## Pt4SiGe3 (space group Pm, #6)
PET-OMat-S (machine-learned potential) results
aggregate shear-wave velocity VS: 1.858 km s⁻¹
θD^el: 245.0 K

## Ni4PdIrZr2Si8 (space group Pm, #6)
PET-OMat-S (machine-learned potential) results
aggregate shear-wave velocity VS: 2.838 km s⁻¹
θD^el: 390.0 K

## ZrHf3Zn4O12 (space group R3, #146)
SevenNet-l3i5 (machine-learned potential) results
aggregate shear-wave velocity VS: 3.024 km s⁻¹
θD^el: 439.5 K

## Zr2SrBaO6 (space group Pmn2_1, #31)
SevenNet-l3i5 (machine-learned potential) results
aggregate shear-wave velocity VS: 3.665 km s⁻¹
θD^el: 494.0 K

## LiPSe2 (space group Cc, #9)
DFT-PBE results
aggregate shear-wave velocity VS: 1.914 km s⁻¹
θD^el: 224.9 K

## CuInY2 (space group P4/mmm, #123)
rVV10 results
aggregate shear-wave velocity VS: 2.235 km s⁻¹
θD^el: 255.9 K

## Sn3SiO8 (space group P2, #3)
MACE-MPA-0 (machine-learned potential) results
aggregate shear-wave velocity VS: 3.847 km s⁻¹
θD^el: 573.0 K

## Au5AgLi2 (space group C222, #21)
MACE-MPA-0 (machine-learned potential) results
aggregate shear-wave velocity VS: 1.436 km s⁻¹
θD^el: 186.8 K